intermetallic Zr2Ni3CuGa2 [P3m1]
functional: r²SCAN+SOC
mean density of states in a window of roughly ±0.4 eV centred on EF: 0.523 states/eV per atom

Sr3SeTe2 [Immm], (001) surface, 6.9 Å film
functional: hybrid DFT (HSE06)
calculated lowest direct band-gap energy E_dir: 1.732 eV

Ta3WMo8 [Immm], (001) surface, 14.3 Å film
functional: BLYP
WF: 3.33 eV

MgLa2Al [Fm-3m], (110) surface, 8.1 Å film
functional: r²SCAN+SOC
surface energy σ: 0.89 J/m^2

Eu3B2O6 [R-3c], neutral Eu vacancy, 44-atom cell
functional: DFT-PBEsol
total spin moment ms of the cell: 75 μB
largest on-site spin moment: 6.637 μB

WMoS2Se2 [P3m1], antimony at the selenium position (next to 3 W), dopant: Sb, 12.5%
functional: rev-vdW-DF2
remark: doubtful: the moment doesn't fit the electron count, so bands are partly filled on this k-mesh
total spin moment ms of the cell: 0.819 μB
largest on-site spin moment: 0.088 μB

Mg2CuAs2O8 [P-1], (001) face, thickness t = 12.4 Å
functional: DFT (r2SCAN)
largest on-site spin moment: 0.694 μB

ZrVGe (zirconium vanadium germanide) [I4/mmm], (001) face, thickness t = 14.4 Å
functional: hybrid DFT (HSE06)
remark: doubtful: it includes the strain energy of another functional's geometry
surface energy σ: 1.81 J/m^2